DFT results

[r²SCAN] Ca2ScVO6 in R3 (remark: without LO-TO splitting): highest optical phonon frequency at Γ = 806 1/cm